r²SCAN gives Ca3LaMg8 (space group R3m, #160) a color coordinate L* of 89, a color coordinate a* of -3, a yellowness (b*) of 17 and a CIE 1976 a,b chroma of 17.

r²SCAN predicts that Sr2RhPd3Sb4 (space group P-4m2, #115) has a g(E_F) of 0.51 per eV per atom.

r²SCAN predicts that BiTcO4F (space group C2/m, #12) has a 6s orbital population per Bi atom (occupied states) of 1.8, a centre of gravity of the occupied Bi 6s states with respect to the top of the valence band of -9.41 eV, a 6p orbital population per Bi atom (occupied states) of 1.1, a centre of gravity of the occupied Bi 6p states with respect to the top of the valence band of -5.98 eV, a 4d orbital population per Tc atom (occupied states) of 4.4 and a centre of gravity of the occupied Tc 4d states with respect to the top of the valence band of -5.96 eV.

r²SCAN gives Ca3Fe4Si4 (space group I-43m, #217) an E_f of -0.33 eV atom⁻¹.

r2SCAN+rVV10 predicts that 99Ru Mössbauer spectroscopy of C13H5ClO9Ru3 (space group P-1, #2) has a mean IS (vs. metallic Ru) of -0.09 mm/s.

r2SCAN+U gives AgFeF4 (space group Pmna, #53) an average Bader volume of Ag of 20.6 Å3, an average Bader volume of Fe of 7.2 Å3 and an average Bader volume of F of 13.3 Å3.

r²SCAN gives InTiSbO6 (space group P-31c, #163) an E_above_hull of 48 meV atom⁻¹, an E_coh of 5.17 eV atom⁻¹, a ρ_calc of 6.01 g/cm³ and a formation energy per atom including spin-orbit coupling of -2.204 eV atom⁻¹.

r²SCAN predicts that Ti3Cu4Si2 (space group P-62m, #189) has a color coordinate L* of 80, a color coordinate a* of -1, a yellowness (b*) of 9 and a CIE 1976 a,b chroma of 9.